Computed values

[DFT (LDA)] In5GaTeSe5, neutral tellurium antisite on the selenium site (TeSe) (site 2 of 5) in a sheet, 36-atom cell: ionization potential = 5.9 eV
[PET-OMAD-S (machine-learned potential)] Ta5C2N3 (space group Cm), neutral C vacancy (site 1 of 2), 30-atom cell, from the pure elements: defect formation energy = 2.2 eV
[hybrid DFT (HSE06)] CoSi (cobalt monosilicide) (space group No. 14), (100) facet, 7.6 Å film (remark: doubtful: it includes the strain energy of another functional's geometry): surface energy = 2.5 J/m²
[r2SCAN+rVV10] NbVO5 (space group Pnma), H substituting for O (site 3 of 4), 1 in 20 (remark: doubtful: the moment doesn't fit the electron count, so bands are partly filled on this k-mesh): computed widest gap near the Fermi level = 2.284 eV, computed gap between filled and empty levels = 0.000 eV
[DFT-PBEsol] YScAsTe (space group No. 160), (11-20) facet, 4.0 Å film: density of states within about 0.2 eV of the Fermi level = 0.855 states/eV per atom
[DFT-PBEsol] Nb3Au (space group No. 123), (110) facet, 7.1 Å film: work function = 4.5 eV
[DFT (r2SCAN)] ZrAu2Ga (space group No. 225), (110) facet, 4.6 Å film: work function = 4.3 eV
[MACE-MPA-0 (machine-learned potential)] Cd4Zn4SeO7 (space group No. 8), close pair: interaction energy of the pair (negative for attraction) = -0.671 eV
[hybrid DFT (HSE06)] Mg2AgInS4 (space group I-42m), Bi substituting for S, 12.5% Bi (remark: doubtful: a hybrid seldom loses a moment, so this one has probably kept a false state from its start): computed widest gap near the Fermi level = 0.883 eV, computed gap between filled and empty levels = 0.000 eV, net spin moment of the cell = 0.000 μB, largest spin moment on one atom = 0.000 μB
[r2SCAN+rVV10] FeCo2PdNi4 (space group P-4m2), neutral Fe-on-Ni antisite (next to 4 Co, 4 Ni and 4 Pd), 32-atom cell: density of states within about 0.4 eV of the Fermi level = 0.749 states/eV per atom, spin polarisation near the Fermi level = -64.09 %, net spin moment of the cell = 41.55 μB, largest spin moment on one atom = 3.191 μB
[DFT-PBEsol] CrPt2Pd (space group P4/mmm): lattice constant a = 3.853 Å, lattice constant c = 3.846 Å
[DFT-PBEsol] Ga4As3Bi (space group P-43m): volume = 25 Å³ per atom
[DFT (r2SCAN)] BaMgAuZn (space group R3m): lattice constant a = 4.704 Å, lattice constant c = 17.16 Å, density = 6.423 g/cm³, mean distance to the nearest neighbour = 2.877 Å, shortest distance between two atoms = 2.731 Å
[hybrid DFT (HSE06)] Ca6S5 (space group No. 12), (010) facet, 6.0 Å film: mean distance to the nearest neighbour = 2.792 Å, distance between the film's outermost nuclei = 3.963 Å, shortest distance between two atoms = 2.757 Å
[DFT-PBEsol] MgPd2Cu (space group No. 139), platinum on the palladium site (PtPd) (site 1 of 2), 1 in 16: substitution energy = -0.1 eV
[r2SCAN+rVV10] MgMnBi2S4Br2 (space group C2/m), (110) surface, 11.1 Å film (remark: not the ground state; doubtful: it includes the strain energy of another functional's geometry): surface energy = 0.5 J/m²